First-principles data

We ran r²SCAN on the Ta2ZrSiC4(11-20) surface (space group P3m1) (film thickness 5.0 Å) and found that its ionization potential is 3.60 eV.
When the Ag5F3Br2(100) surface (space group C2/m) (film thickness 10.3 Å) is calculated with HSE06, the ionization potential is 6.58 eV.
When a 2D slab of Pb2GeBr6 (space group P-31m) (2-layer stack) is calculated with HSE03, the ionization potential is 6.99 eV.
When a 2D slab of CaO4Cl2 (space group Ccce) (2-layer stack) is calculated with LDA, the ionization potential is 4.83 eV.
We ran r2SCAN+D3(BJ) on the AgK4Cl5(110) surface (space group I4) (film thickness 13.5 Å) and found that its ionization potential is 4.71 eV.
When the Al5P3AsSb(11-20) surface (space group R3m) (film thickness 4.0 Å) is calculated with PBEsol, the ionization potential is 5.73 eV.
We ran WC on the VTaO5(100) surface (space group P4/n) (film thickness 3.4 Å) (remark: doubtful: the cell's symmetry or starting geometry may have kept it from a lower structure) and found that its ionization potential is 6.56 eV.
We ran LDA on the (010) surface of RbBr2Cl (space group Cm) (5.1 Å film) and found that its ionization potential is 6.75 eV.
We ran LAK on the Sn2GeSi(010) surface (space group P2_1/m) (H-capped slab of thickness 8.6 Å) and found that its ionization potential is 4.73 eV.
When the monoclinic HfO2(100) surface (film thickness 5.0 Å) is calculated with sX-LDA, the ionization potential is 8.71 eV.
When a sheet of Hf3Zr2S2Se8 is calculated with EV93, the ionization potential is 5.46 eV.
When the LuCa2SbO6(11-20) surface (space group R-3) (film thickness 5.7 Å) is calculated with HSE06, the ionization potential is 6.31 eV.
When the Ag4SiO4(001) surface (space group P4_2/n) (film thickness 7.0 Å) is calculated with PBEsol, the ionization potential is 6.28 eV.
When the BiInTe2(11-20) surface (space group R3m) (film thickness 6.6 Å) is calculated with r²SCAN, the ionization potential is 4.57 eV.
When the BiLuO3(100) surface (space group Pnma) (film thickness 9.1 Å) is calculated with PBEsol, the ionization potential is 5.52 eV.
We ran HSE12 on the PbS2(001) surface (space group Pa-3) (film thickness 10.3 Å) and found that its ionization potential is 4.62 eV.